gaseous MoBr(CO)3, name: bromotricarbonylmolybdenum; binary-encounter-Bethe (BEB) theory on G0W0 levels//ωB97X-D3(BJ) (remark: not checked against measurements); total electron-impact ionization cross section at the peak 18.5 Å²; electron energy at the peak of the ionisation cross section 78 eV
gaseous Bi(vinyl), name: vinylbismuth; binary-encounter-Bethe (BEB) theory on G0W0 levels//ωB97X-D3(BJ) (remark: this method missed its lab check); total electron-impact ionization cross section at the peak 10.8 Å²